DFT results

ordered Mg0.5Zn0.5Sr (space group #123); PBEsol; lowest optical phonon frequency at Γ (imaginary shown as negative): 79.64 cm⁻¹; basal-plane ρe-ph at 300 K: 27.90 μΩ-cm; c-axis ρe-ph at 300 K: 36.22 μΩ-cm; λep: 0.351; conduction-electron mean free path at 300 K: 6.471 nm